Computed values

When a Re-for-Ru substitution (next to 5 As and 1 P) in Ru2As3P (Pm, no. 6) (1 out of 8) is calculated with DFT-LDA (remark: doubtful: it includes the strain energy of another functional's geometry), the energy of substitution is 1.4 eV.
When Hf5TiN6 (hafnium titanium nitride) (P2/m, no. 10) is calculated with PBEsol+DMFT, the maximum PM-phase persistent d-shell moment is 0.163 Bohr magnetons and the maximum equal-time d-shell moment is 1.458 Bohr magnetons.
When Sn2Be2PAs3 (C2, no. 5) is calculated with r2SCAN+rVV10+SOC (remark: doubtful: it includes the strain energy of another functional's geometry), the enthalpy of formation is -0.3 eV atom⁻¹.
We ran HISS on a (11-20) slab of CoNiCu2 intermetallic (R3m, no. 160) (7.4 Å thick film) and found that its magnetization M is 0.7 μB/atom.
When a Fe-for-Sn substitution in SnS2 (tin sulfide) (Fd-3m, no. 227) (6.25% Fe doping) is calculated with r2SCAN meta-GGA, the lattice parameter along the a axis is 10.38 Å, the mean distance between the dopant and its 6 nearest neighbours is 2.344 Å and the ΔV_atom/V_atom is -1.469 %.
When a (100) slab of LaPdSb2 (lanthanum palladium antimonide) (P4/nmm, no. 129) (9.0 Å thick film) is calculated with DFT (PBEsol), the near-Fermi-level density of states (DOS, window half-width ≈ 0.2 eV) is 0.709 states/eV per atom.
We ran r2SCAN meta-GGA on a stage-1 LiC6(10-10) slab (11.2 Å thick film) and found that its work function is 5.7 eV.
We ran HSE06 hybrid DFT on a (001) slab of SrPtH4 (strontium platinum hydride) (Immm, no. 71) (10.5 Å thick film) and found that its extent of the slab's atomic coordinates along the surface normal is 9.484 Å and its minimum interatomic distance is 1.637 Å.
When Au3GaSn intermetallic (P21/m, no. 11) is calculated with MACE-MPA-0 (machine-learned potential), the Hill shear modulus is 10.21 GPa, the VRH Young's modulus is 29.12 GPa, the polycrystalline Poisson's ratio ν (Hill average) is 0.426, the longitudinal sound velocity vl (polycrystalline) is 2.554 km/s, the vt (polycrystal) is 0.915 km/s and the Debye temperature from elastic constants is 111.8 K.
We ran PET-OMat-S (machine-learned potential) on a Na-for-K substitution in Cs2KRhF6 (cesium potassium rhodium fluoride) (Fm-3m, no. 225) (1 out of 4) and found that its energy of substitution is 0.4 eV.
When GaAlNi8Zr4Sb2 (C2/m, no. 12) is calculated with SevenNet-l3i5 (machine-learned potential), the volume per atom is 15 Å^3/atom.
When Re substituting for Ta in L12 TaCo3 (Pm-3m) (1 in 8) is calculated with SCAN (remark: doubtful: it includes the strain energy of another functional's geometry), the energy of substitution is 1.2 eV.